DFT results

rev-vdW-DF2//r2SCAN+rVV10 gives the ligand transfer F* + SiCl(CH3)3 → Cl* + SiF(CH3)3, which hands Cl to a top Al atom (originally bonded to 2 O and 2 F) on fluorinated α-Al2O3 (0001) surface with an F coverage of 10.2 nm⁻² (1.37 nm² surface cell) (remark: r2SCAN+rVV10 missed its lab check on barriers; a more strongly bound state lies off this path; the starting site has a lower form) an overall barrier including desorption (largest rise from any state to a later one) of 0.73 eV.